{"formula": "Ta₂AlC", "sg": "P6₃/mmc", "case": "Ca diffusing by the vacancy mechanism, starting from Ca on Al's site and a vacancy of Al, whose lowest pair has Ca moved to Ta's site", "xc": "r2SCAN meta-GGA", "Ca magnetic moment in the lowest-energy configuration [μB]": 0, "ΔV_rel (ground state) [Å3]": 10.5, "shortest Ca-C distance in the lowest-energy state [Å]": 2.43, "shortest Ca-Al distance in the lowest-energy state [Å]": 2.82, "shortest Ca-Ta distance in the lowest-energy state [Å]": 2.92}